crystal & space group & case & functional & remark & result \\
\hline
Fe2PtNi3 & R-3m & - & MACE-MPA-0 (machine-learned potential) & - & lowest zone-center optical phonon frequency (negative if imaginary) 86.94 cm^-1 \\
Y$_3$Sc$_3$RhPbSi & P$\bar{6}$, hexagonal & (0001) in-plane biaxial strain of -2.4% & GGA-PBEsol & doubtful: the average over energy may be far from the value at the Fermi level itself, and can even change the other way & density of states within about 0.2 eV of the Fermi energy 1.036 states/eV per atom \\
brannerite-type ZnV$_2$O$_6$ & - & +1% uniaxial strain parallel to [001] & GGA-PBEsol & - & orientationally averaged effective hole mass (harmonic average) 1.268 m₀ \\
NaO$_2$Cl & Cmcm, orthorhombic & - & GGA-PBEsol & - & polycrystalline shear wave velocity 1.955 km/s; θ$_D$ from elastic constants 264.7 K \\
Ta$_3$VO$_8$ & I$\bar{4}$2m, tetragonal & - & SevenNet-l3i5 (machine-learned potential) & - & V/N 11 Å3/atom \\
Hf2Ti2IrCu & P4/mmm & - & r²SCAN & - & density of states within about 0.2 eV of the Fermi energy 0.433 states/eV per atom \\
In$_2$Bi$_3$Sb & P$\bar{6}$m2, hexagonal & - & r²SCAN & doubtful: the k-mesh, or the interpolation on it, may be too coarse & V/N 31 Å3/atom \\
Sr$_2$Se$_3$ & P$\bar{1}$, triclinic & - & RPA@r²SCAN & - & formation energy -1.8 eV atom⁻¹ \\